{"formula": "PtRh3", "sg": "Cmmm", "xc": "PET-OMAD-S (machine-learned potential)", "bulk modulus K [GPa]": 298}
{"formula": "Mg6SiO8", "sg": "Fm-3m", "xc": "PET-OMat-S (machine-learned potential)", "bulk modulus K [GPa]": 143}
{"formula": "RuPt3", "sg": "Pm-3m", "xc": "PET-OMAD-S (machine-learned potential)", "bulk modulus K [GPa]": 279}
{"formula": "Mg3HgS2Se2", "sg": "Pmm2", "xc": "GGA-PBEsol", "bulk modulus K [GPa]": 53}
{"formula": "CaScTaIr2", "sg": "I-4m2", "xc": "PET-MAD-S 1.6 (machine-learned potential)", "bulk modulus K [GPa]": 117}
{"formula": "Ba10LaMg", "sg": "I4/mmm", "xc": "MACE-MPA-0 (machine-learned potential)", "remark": "doubtful: it relaxed to a cell whose proportions differ from the given one's by over 8%", "bulk modulus K [GPa]": 12}
{"formula": "Cs2AgF5", "sg": "P4/mmm", "xc": "PET-MAD-S 1.6 (machine-learned potential)", "bulk modulus K [GPa]": 19}
{"formula": "TiAuGa2", "sg": "P4/mmm", "xc": "HSE06 hybrid DFT", "bulk modulus K [GPa]": 130}
{"formula": "MoIr2Al", "sg": "P4/mmm", "xc": "MACE-MPA-0 (machine-learned potential)", "bulk modulus K [GPa]": 306}
{"formula": "Ca3Mg3Ag5Au", "sg": "Cm", "xc": "PET-OMat-S (machine-learned potential)", "bulk modulus K [GPa]": 34}
{"formula": "Mn2FeSn3", "sg": "Cmmm", "xc": "SevenNet-0 (machine-learned potential)", "bulk modulus K [GPa]": 90}
{"formula": "SrMnRhP2", "sg": "I-4m2", "xc": "GGA-PBEsol", "bulk modulus K [GPa]": 91}
{"formula": "CsRbLiBi", "sg": "P21/m", "xc": "SevenNet-l3i5+D3(BJ) (machine-learned potential)", "remark": "doubtful: it relaxed to a cell whose proportions differ from the given one's by over 8%", "bulk modulus K [GPa]": 14}
{"formula": "CuGa5O8", "sg": "F-43m", "xc": "GGA-PBEsol", "bulk modulus K [GPa]": 179}
{"formula": "Pt4Cu", "sg": "I4/mmm", "xc": "EAM (force field)", "bulk modulus K [GPa]": 244}
{"formula": "Ag2In2GeO6", "sg": "C2/m", "xc": "GGA-PBEsol", "bulk modulus K [GPa]": 93}